When HfH2TeO6(01-2) surface (P1) is calculated with r2SCAN+D4, the surface energy γ is 0.94 J/m².

We ran r2SCAN meta-GGA on α-Cs2MoO4(001) surface and found that its surface energy γ is 0.20 J/m².

We ran r2SCAN+rVV10 on ZrSe(112) surface (I4_1md) and found that its surface energy γ is 1.60 J/m².

When YAgBr2Cl2(310) surface (Cmmm) is calculated with r2SCAN meta-GGA, the surface energy γ is 0.08 J/m².

We ran r2SCAN+rVV10 on AgCdZnAlS4(110) surface (I-4) and found that its surface energy γ is 0.93 J/m².

We ran r2SCAN+D4 on Te(0001) surface (R-3m) and found that its surface energy γ is 0.31 J/m².

When Nb10ZnAl4(211) surface (P4_2/mnm) is calculated with r2SCAN meta-GGA, the surface energy γ is 2.49 J/m².

When Ba2Mg2Pd3Ag12(12-32) surface (R-3m) is calculated with r2SCAN meta-GGA, the surface energy γ is 0.90 J/m².

We ran r2SCAN meta-GGA on Ti3Si(111) surface (Pm-3m) and found that its surface energy γ is 1.91 J/m².

When the (010) surface of Li7TlAg32F40 (P1) is calculated with r2SCAN meta-GGA (remark: may be polar), the surface energy γ is 0.51 J/m².

We ran r2SCAN+rVV10 on the (310) surface of BaAgZnAlTe4 (I-4) and found that its surface energy γ is 0.43 J/m².

When a (112) slab of schiavinatoite (NbBO4) is calculated with r2SCAN meta-GGA, the surface energy γ is 0.97 J/m².